Computed values

Formula  Space group  Theory  Remark  Result
K4CuAgSb2  C2/m  r2SCAN+rVV10  -  stiffness matrix element C11 39.4 GPa; stiffness matrix element C12 10.0 GPa; stiffness matrix element C13 21.7 GPa; stiffness matrix element C22 43.0 GPa; stiffness matrix element C23 6.5 GPa; stiffness matrix element C33 32.7 GPa
UTiF7  P21  HSE  -  max abs(m) in U atomic spheres 1.69 μ_B; max abs(m) in Ti atomic spheres 0.70 μ_B
MgZnSeS  R3m  r²SCAN  -  band gap pressure coefficient 69.0 meV/GPa; calculated band gap volume deformation potential -4.27 eV; calculated hydrostatic deformation potential of the lowest direct gap (dE/d ln V) -4.27 eV; B 61.9 GPa
TlGaGeF6  C2  r²SCAN  -  average Bader volume per Tl atom 33.0 Å³; average Bader volume per Ga atom 6.7 Å³; average Bader volume per Ge atom 19.0 Å³; average Bader volume per F atom 15.9 Å³
Ca₂Rh₂GeSi  P4mm  r²SCAN  -  CIELAB lightness L* 76; redness (a*) -9; CIELAB b* 12; C* 14
KLa₄Te₅  Immm  r2SCAN+rVV10  -  average Bader volume per K atom 19.6 Å³; average Bader volume per La atom 24.9 Å³; average Bader volume per Te atom 45.7 Å³
Ta₂Mn₃Fe  R3̄m  r²SCAN  metallic, and in good metals electrons carry most of the heat  B/G 1.56; longitudinal elastic wave velocity (vl) 5.23 km/s; transverse sound velocity 3.08 km/s; mean sound velocity vm 3.41 km/s; Debye temperature 425 K; κL,min 1.1 W/mK
ZrMn₂SiC  Cmcm  r²SCAN  -  bulk modulus K 163 GPa